First-principles data

Within PET-OMat-S (machine-learned potential), Cr6 Fe1 Ni5 (Immm, #71) (remark: without LO-TO splitting) is found to have a highest zone-center phonon frequency of 269 cm-1.
Within rVV10, C10H7Sb3 (P-1, #2) (at p = 3 GPa) (remark: without LO-TO splitting) is found to have a highest zone-center phonon frequency of 3107 cm-1.
Within DFT (PBEsol), C5 N1 Nb6 (P-31m, #162) (remark: without LO-TO splitting) is found to have a highest zone-center phonon frequency of 733 cm-1.
Fe2 Mn1 (P-3m1, #164) was studied in DFT (PBEsol) (remark: without LO-TO splitting), where its highest zone-center phonon frequency equals 290 cm-1.
Ca3 Fe2 Mg1 O9 (P-3m1, #164) was studied in PET-OMat-S (machine-learned potential) (remark: without LO-TO splitting), where its highest zone-center phonon frequency equals 663 cm-1.
LaCuGe (P-6m2) (+1.5% biaxial strain in the (0001) plane) was studied in hybrid DFT (HSE06) (remark: without LO-TO splitting), where its highest zone-center phonon frequency equals 194 cm-1.
Within rVV10, Al2 C6 Cl10 N2 S4 (P-1, #2) (at p = 1 GPa) (remark: without LO-TO splitting) is found to have a highest zone-center phonon frequency of 1498 cm-1.
Within PET-OMAD-S (machine-learned potential), HfNb4 (C2/m) (remark: without LO-TO splitting) is found to have a highest zone-center phonon frequency of 166 cm-1.
Within rev-vdW-DF2, ordered Ge0.875Si0.125 (P-4m2, #115) (uniaxial [100] strain of +2%) (remark: without LO-TO splitting) is found to have a highest zone-center phonon frequency of 364 cm-1.
Within DFT (r2SCAN), Li2RhGa (F-43m) (remark: without LO-TO splitting) is found to have a highest zone-center phonon frequency of 436 cm-1.
Cu1 Hf1 Sc2 (P4/mmm, #123) was studied in DFT (PBEsol) (remark: without LO-TO splitting), where its highest zone-center phonon frequency equals 202 cm-1.
Within SOGGA, Cu2 Si1 Sr1 Te4 (I222, #23) (remark: without LO-TO splitting) is found to have a highest zone-center phonon frequency of 347 cm-1.